Computed values

Calculations on PdNi7 in Pmmm with GGA-PBE yield a density of states within about 0.2 eV of the Fermi level of 1.683 states/eV per atom, a spin polarisation near the Fermi level of -79.99 % and a largest spin moment on one atom of 0.680 μB.

Calculations on lutetium nickel borocarbide in I4/mmm (under 4 GPa pressure) with r²SCAN yield a density of states within about 0.2 eV of the Fermi level of 0.465 states/eV per atom.

Calculations on TiTaNbN3 in Imm2 (+1% [010] uniaxial strain) with LAK yield a density of states within about 0.2 eV of the Fermi level of 0.356 states/eV per atom, an energy relative to the unstrained cell of 2.015 meV/atom and a uniaxial stress, positive in tension of 5.303 GPa.

With AM05, we obtain for Ti3VSi2Ge2 in Pmmm a density of states within about 0.2 eV of the Fermi level of 0.688 states/eV per atom.

Calculations on ZnGeAs2 in R3m (+3.6% shear strain between [1-100] and [0001]) with GGA-PBEsol (remark: doubtful: the k-mesh, or the interpolation on it, may be too coarse) yield a density of states within about 0.2 eV of the Fermi level of 0.159 states/eV per atom and a mean Fermi velocity of 4.817 10⁵ m/s.

Calculations on B1 carborundum with rVV10 yield a density of states within about 0.2 eV of the Fermi level of 0.167 states/eV per atom, a mean Fermi velocity of 5.200 10⁵ m/s and an energy relative to the P3m1 structure of 84.41 meV/atom.

Calculations on TiW4Ru5 in P4/mmm (on the lattice of TiNb4Ru5) with AM05 (remark: doubtful) yield a density of states within about 0.2 eV of the Fermi level of 1.268 states/eV per atom.

Calculations on CsCl-type CoGa (-1.6% [111] uniaxial strain) with revPBE+SOC yield a density of states within about 0.2 eV of the Fermi level of 0.599 states/eV per atom and a mean Fermi velocity of 2.560 10⁵ m/s.

With LAK, we obtain for TaNbRu6 in P4/mmm ((001)-plane biaxial strain: -1.6%) a density of states within about 0.2 eV of the Fermi level of 1.001 states/eV per atom.

With GGA-PBEsol, we obtain for Cr3Hf3C4 in P-3m1 (at 5 GPa) a density of states within about 0.2 eV of the Fermi level of 0.520 states/eV per atom and a spin polarisation near the Fermi level of -20.16 %.

Calculations on AuCu2 in P-3m1 (-3% [0001] uniaxial strain) with LDA yield a density of states within about 0.2 eV of the Fermi level of 0.280 states/eV per atom, a mean Fermi velocity of 10.65 10⁵ m/s and a uniaxial stress, positive in tension of -5.999 GPa.

Calculations on B2 MgSc (keeping the MgLu lattice) with vdW-DF-cx yield a density of states within about 0.2 eV of the Fermi level of 1.294 states/eV per atom and a mean Fermi velocity of 3.170 10⁵ m/s.